Simulation summary

formula, space group, case, method, remark, ²⁹Si Fermi contact term [MHz], ²⁹Si anisotropic HFCC A_aniso (A∥ = A_iso + 2A_aniso) [MHz]
diamond cubic Si, Fd-3m, "vacancy of Si next to interstitial O, charge +1, spin 1/2, about C2v symmetry, nucleus: Si with 4 Si at 2.36 to 2.37 Å, 5.76 Å from the atom with the most spin, mean of 2 alike", DD-PBE0 on HSE06 geometries, the isotropic part lacks core polarization, -9.12, 0.36